Calculated properties

According to AM05, Al1 As3 Ga3 P1 (space group Cm, monoclinic) has a V/N of 22.5 Å³ per atom. According to r²SCAN, As1 Ta1 (space group I4₁md, tetragonal) has a V/N of 17.4 Å³ per atom. According to EAM (force field), Fe2 Ni2 Pd1 Pt3 (space group Pmm2, orthorhombic) (-1.6% uniaxial strain along [001]) has a V/N of 12.8 Å³ per atom. According to GGA-PBEsol, Ag2 Au1 In3 (space group Fmm2, orthorhombic) has a V/N of 20.6 Å³ per atom.